Calculated properties

Task: estimate the r2SCAN meta-GGA result for a neutral Ti-on-In antisite defect (Ti$_{\mathrm{In}}$) in Y$_3$In$_3$TiS$_8$ (space group R$\bar{3}$m) (30-site supercell, all Δμ = 0 relative to the elemental phases).
Answer: formation energy -0.08 eV